Simulation summary

According to DFT (r2SCAN), an In atom (bonded to 5 O; 3.27 Å from the defect) at interstitial H (charge +1; as a hydroxyl; nearest metals In at 2.5 Å, Zn at 2.5 Å, Zn at 2.5 Å, Ga at 2.8 Å and Zn at 3.1 Å) in amorphous InGaZnO4 (remark: not checked against measurements; a learned potential made the glass; without the cell's charged background, about 0.2 eV higher per unit of positive charge; with the core hole its sign may differ) has an initial-state In 1s binding energy relative to the average for indium in the defect-free film of -0.32 eV and an initial-state In 1s core-level binding energy shift relative to the same atom in the defect-free structure of 0.09 eV.